Simulation summary

PBEsol on HSE06 geometries predicts that a scandium atom occupying a zirconium lattice site (Sc_Zr) in monoclinic zirconium(IV) oxide (charge 0, spin 1/2, about C1 symmetry, nucleus: Zr with 7 O at 2.05 to 2.26 Å, 2.26 Å from the atom with the most spin) (remark: a lower, rearranged state exists) has a quadrupolar coupling constant of ⁹¹Zr of -28.2 MHz and a spin-up minus spin-down electron count in the atom's Voronoi cell of -0.011 electrons.
optB88-vdW//rev-vdW-DF2 gives HI adsorbed on Ru(0001) precovered with 3.1 Me-amd per nm² (1.59 nm² cell, Me-amd: N,N'-dimethylacetamidinate) (remark: the same calculation in rev-vdW-DF2 missed its lab check on clean surfaces) a surface binding energy of the adsorbate, Eb (negative if bound) of -0.38 eV.
LAK on r2SCAN geometries predicts that an H atom (neighbours Ga at 1.90 Å (which has 4 O), Zn at 2.02 Å (4 O), In at 2.05 Å (3 O); nearest O at 2.50 and 2.64 Å) at an O vacancy holding one H (charge 0; as H on metal; the missing O was bonded to 1 In, 1 Ga and 2 Zn; nearest metals In at 1.6 Å, Zn at 2.3 Å, Zn at 2.4 Å, Ga at 2.4 Å and Ga at 3.5 Å) in amorphous In-Ga-Zn-O (In:Ga:Zn = 1:1:2) (remark: a learned potential made the glass; this form is never the stable one in HSE06) has an integrated s spin density within the atom's PAW sphere of 0.050 electrons.
r2SCAN+rVV10 predicts that the band of the Si-O stretch of OH bonded to Hf and Si (one mode per cell) at the reacting site before the step O-HfCl3* + H2 → O-HfHCl2* + HCl (earlier: HfCl4 binds at O-H and loses Cl as HCl) on (101)-oriented alpha-cristobalite SiO2 with 4.9 Q3 Si-OH surface sites per nm² (simulation cell of 1.6 nm²) has a ⟨d⟩ of the stretching bonds of 1.675 Å and a Cartesian spring constant between the bonded atoms along the internuclear axis of 18.7 eV/Å².
HSE06-D3(BJ)//r2SCAN+rVV10 predicts that the etch step (*N)2(*NH)SnF + HF(g) + H2O(g) → (*N)2SnF2···*NH2 + H2O(g) (HF adding across the Sn-N back bond (to *NH), with H2O as the proton's relay; Sn in place of the reacting Si atom) on β-Si3N4(0001) with 6.0 NH2 and 6.0 NH per nm² (1.50 nm² cell) (remark: not checked against measurements) has an E(slab with both reactants co-adsorbed) − E(slab) − ΣE(isolated molecules) of -1.38 eV.
r2SCAN meta-GGA predicts that an O atom (bonded to 2 Ga and 1 Zn; 2.73 Å from the defect) at an O vacancy (charge 0; the missing O was bonded to 2 Ga and 1 Zn; nearest metals Zn at 1.6 Å, Ga at 1.7 Å, Ga at 1.7 Å, Ga at 3.2 Å and Ga at 3.7 Å) in gallium zinc oxide (amorphous, 5 Ga per 1 Zn) (remark: not checked against measurements; a learned potential made the glass; with the core hole its sign may differ) has an initial-state chemical shift of the O 1s binding energy from its mean in the defect-free film of -0.04 eV and a ΔEB(O 1s, initial state) with respect to the same site in the defect-free cell of 0.09 eV.
rev-vdW-DF2//r2SCAN+rVV10 gives the reaction 1/2 N2(g) → N(surface) on N-covered Al(100) at a coverage of 9.4 N atoms/nm², starting from the clean surface (cell area 1.27 nm²) (remark: r2SCAN+rVV10 missed its lab check; a rebuilt layer, which a real surface needn't reach) a cumulative average reaction energy up to this coverage, starting from zero of -2.01 eV and a mean ΔE_rxn from 6.3 nm⁻² up to this coverage of -2.25 eV.
r2SCAN+rVV10 gives the band of the rock of CH3 bonded to C (mixed with the twist of CH2 bonded to C and Ga; bend of OH bonded to Ga and Hf; 4 modes per cell) at the reacting site after the step O-H* + GaEt3 → O-GaEt2* + C2H6 on hydroxylated monoclinic HfO2(-111), with 2.3 terminal OH and 2.3 bridging OH per nm² (1.3 nm² cell) (remark: such values missed their lab check in r2SCAN+rVV10; the product may have lower forms) a harmonic wave number of the lowest-energy mode in the band of 907 1/cm and a harmonic frequency ω of the band's highest-frequency mode of 976 1/cm.
rev-vdW-DF2 predicts that single-layer GaSe-structured InTe atop a polar single layer of α-In2Se3-structured Ga2Se3 (√3×√3 on 2×2 cells, rotated by 30°, the polar layer strained to fit, the polar layer's dipole towards GaSe-type InTe, which lies on its fourfold side) (remark: not checked against measurements) has a V(top vacuum) − V(bottom vacuum) of 1.114 V.
r2SCAN ΔSCF on r2SCAN+rVV10 geometries gives an O atom (in ClMoO2; bonded to Mo; accepting 2 H bonds from N; one of 2 alike) of the adsorbed product of the step N-H* + MoO2Cl2 → N-MoO2Cl* + HCl on θ-TaN(0001), with a full layer of NH in the places of the next N (adsorbed at a surface density of 1.12 × 10¹⁴ per cm²) (remark: not checked against measurements; an idealized termination; the program warned about the relaxation's electronic state; the slab is probably too thin, so it may be 0.4 eV off; the product may have lower forms) an O 1s BE shift (after adding the work function of the surface without adsorbates, reference: O attached to Mo in MoO2Cl2 vapor) of -5.61 eV, an O 1s BE shift, initial-state part (adsorbate-free surface WF added, reference: O bonded to Mo in gas-phase MoO2Cl2) of -3.03 eV and an O 1s BE shift due to final-state effects, referenced to O bound to Mo in MoO2Cl2 vapor (WF of the adsorbate-free surface added to the BE) of -2.58 eV.
LAK on r2SCAN geometries predicts that an O atom (bonded to 2 Ga and 1 Zn; to 2 Ga and 2 Zn without the defect; 2.72 Å from the defect) at an O vacancy (charge +2; the missing O was bonded to 2 Ga and 2 Zn; nearest metals Zn at 2.1 Å, Ga at 2.5 Å, Zn at 2.5 Å, Ga at 3.3 Å and Ga at 3.3 Å) in amorphous In-Ga-Zn-O (In:Ga:Zn = 1:3:6) (remark: such values missed their lab check; a learned potential made the glass; includes a lasting rearrangement of the glass) has a C_Q (e²qQ/h) of ¹⁷O of -3.88 MHz.
rev-vdW-DF2 gives an ordered monolayer of the alkene C14H28 (C-H* + R-CH=CH2 → C-CH2CH2R*, R = dodecyl) on H-capped diamond(111), each top C atom bonded to exactly one H (Γ = 5.21 molecules nm⁻², 2/cell) a number of gauche defects in the chains of 0 per cell, an avg. no. of bonds to substrate of 1 per molecule and a mean bond length from the molecule's C to the surface's C of 1.58 Å.
r2SCAN meta-GGA gives an In atom (bonded to 4 O and 1 H; to 5 O without the defect; 1.97 Å from the defect) at an O vacancy holding one H (charge -1; as H on metal; the missing O was bonded to 2 In and 1 Ga; nearest metals Ga at 1.9 Å, In at 2.2 Å, In at 2.3 Å, In at 3.0 Å and In at 3.6 Å) in amorphous In-Ga oxide (In:Ga = 2:1) (remark: not checked against measurements; a learned potential made the glass; it may ionize in a larger cell; metals trap two of the electrons, and in HSE06 such forms are almost never as stable as charge +1; includes a lasting rearrangement of the glass; without the cell's charged background, about 0.2 eV higher per unit of positive charge; with the core hole its sign may differ) an initial-state chemical shift of the In 1s binding energy from its mean in the defect-free film of 0.21 eV and a ΔEB(In 1s, initial state) with respect to the same site in the defect-free cell of 0.61 eV.
RPBE//rev-vdW-DF2 predicts that the reaction Ir(EtCp)(chd)* + O* → Ir(cyclo[CH2CHCHCHCHCH])(EtCp)* + OH* on Ir(111) precovered with 5.0 O per nm² (1.61 nm² cell, chd: 1,3-cyclohexadiene) (remark: the clean surface's cell may differ in width) has a transition-state energy relative to that on the clean surface, both referenced to the gas phase of 0.19 eV.
r2SCAN meta-GGA predicts that Mg on Si's site next to S on C's site in 4H-SiC in P63mc (4H polytype, charge +1, C3v symmetry, atom: the defect's Mg, with 4 C and 1 S as neighbours) (remark: a nearby empty level may soften the modes too much) has an Einstein frequency along the stiffest axis (all other atoms fixed) of 438 1/cm, an Einstein wavenumber along the intermediate principal axis (all other atoms fixed) of 393 1/cm and a lowest principal Einstein frequency of the atom with the rest of the lattice held fixed of 338 1/cm.
r2SCAN+rVV10//rev-vdW-DF2 gives SiH2I adsorbed on Si-terminated CoSi2(111) precovered with 0.7 iPr-dad per nm² (1.49 nm² cell, iPr-dad: 1,4-diisopropyl-1,4-diazabutadiene) (remark: the same calculation in rev-vdW-DF2 missed its lab check on clean surfaces; the clean surface's cell may differ in width) an adsorption energy relative to that on the clean surface (positive = destabilized) of -0.24 eV.
harmonic transition-state theory on r2SCAN+rVV10//rev-vdW-DF2 predicts that the reaction Cu(hfac)(cod)* → Cu(cyclo[CH2CH2CHCHCH2CHCHCH])(hfac)* + H* on Al-terminated θ-CuAl2(001) precovered with 3.8 C2H5 per nm² (1.83 nm² cell, cod: 1,5-cyclooctadiene, hfac: hexafluoroacetylacetonate) (remark: the same calculation in rev-vdW-DF2 missed its lab check on clean surfaces' barriers; the layer rearranges into a higher form than its reference, and a lower one may exist; an adsorbed state may be short-lived; it may split as it lands; the surface itself rearranges; may be too fast, as any rise to the separated fragments isn't counted) has a log₁₀ of the forward rate constant kf (s⁻¹) at 200 °C of -3.9, a log₁₀ of the forward rate constant kf (s⁻¹) at 300 °C of -0.9 and a log₁₀ of the forward rate constant kf (s⁻¹) at 400 °C of 1.2.
CCSD(T)//ωB97X-D3(BJ) gives the gas-phase dissociative ionization e⁻ + Si(SiMe3)Cl3 → SiCl3 + SiMe3⁺ + 2 e⁻ (remark: not checked against measurements) a minimum energy thermochemically required for the reaction at 0 K of 9.87 eV.
harmonic transition-state theory on optB88-vdW//rev-vdW-DF2 predicts that CH3NCH2(a) → CH2NCH2(a) + H(a) on the Pt(111) facet (remark: the same calculation in rev-vdW-DF2 missed its lab check on barriers) has a log₁₀ of the forward rate constant kf (s⁻¹) at 200 °C of 6.6, a log₁₀ of the forward rate constant kf (s⁻¹) at 300 °C of 7.8, a log₁₀ of the forward rate constant kf (s⁻¹) at 400 °C of 8.6, a base-10 logarithm of the per-site reverse rate constant in s⁻¹ at 300 °C and unit coverages of 7.2 and a log10 of the reactive uptake coefficient per gas-surface collision at T = 300 °C of 0.0.
HISS predicts that an O vacancy near the interface between amorphous Al2O3 and bixbyite In2O3(001), Al2O3 on top (at a depth of 4.8 Å inside the bixbyite In2O3, measured from interface 2, with 4 In nearest neighbours) (remark: one site in one model; shallow levels aren't counted) has a charge state of lowest formation energy with EF at the VBM of In2O3 in the bixbyite structure of 2 e and a stable charge state with the Fermi level at the conduction band minimum of bixbyite In2O3 of 0.00 e.
G0W0@ωB97X-D3(BJ)//ωB97X-D3(BJ) predicts that gaseous Zn(vinyl)2 (name: divinylzinc) (remark: not checked against measurements) has an IE of occupied level 2, numbered from the top with degenerate levels merged of 10.1 eV, an IE of occupied level 3, numbered from the top with degenerate levels merged of 11.3 eV, an IE of occupied level 4, numbered from the top with degenerate levels merged of 13.7 eV, an IE of occupied level 5, numbered from the top with degenerate levels merged of 13.8 eV, an IE of occupied level 6, numbered from the top with degenerate levels merged of 15.2 eV and an IE of occupied level 7, numbered from the top with degenerate levels merged of 15.3 eV.
r2SCAN meta-GGA gives elemental rhodium (Rh) in No. 225 (tensile axis ∥ [211], all other σij = 0) (remark: run without spin, though a magnetic state lies lower at the highest stress) a minimum phonon frequency over q-points commensurate with a small supercell at a tensile strain of 7.5% (excluding acoustic modes at Γ, imaginary given as negative) of 0.81 THz.
r2SCAN meta-GGA predicts that an unsaturated bond on a Si atom bonded to three other Si atoms, close to the interface of Al2O3 on Si(001) (0.9 Å into the Si from interface 1, the upper (001) face of Si against Al2O3, total charge +1, reaction: Si-H → bare Si + H in a nearby bond) (remark: one path at one site in one model; the same calculation in HSE06 missed its lab check) has a TS energy w.r.t. neutral passivated site + h⁺ at E_VBM(Si) of 1.93 eV.
r2SCAN+rVV10 predicts that one Cu atom on free-standing monolayer 1H-WSe2 with one W vacancy (at the transition state for passing through) has a z coordinate relative to the sheet's mid-plane of 0.00 Å.